Computed values

Task: estimate the the RPA on formation and cohesion (on r2SCAN's orbitals) result for L12 TaCo3.
Answer: cohesive energy by the RPA 5.30 eV per atom

Q: What does the RPA on formation and cohesion (on r2SCAN's orbitals) give for MgZr2N3 (Pnma, orthorhombic)?
A: The cohesive energy by the RPA is 6.24 eV per atom.

Q: What does the RPA on formation and cohesion (on r2SCAN's orbitals) give for Zr2NbB6 (P6/mmm, hexagonal)?
A: The cohesive energy by the RPA is 6.78 eV per atom.

Q: What does the RPA on formation and cohesion (on r2SCAN's orbitals) give for InGaN2 (Pmc21, orthorhombic)?
A: The cohesive energy by the RPA is 3.99 eV per atom.

Task: estimate the the RPA on formation and cohesion (on r2SCAN's orbitals) result for epsilon-dititanium nitride (P42/mnm, tetragonal).
Answer: cohesive energy by the RPA 5.97 eV per atom

Task: estimate the the RPA on formation and cohesion (on r2SCAN's orbitals) result for Zr3GeN2 (P63/mmc, hexagonal).
Answer: cohesive energy by the RPA 6.64 eV per atom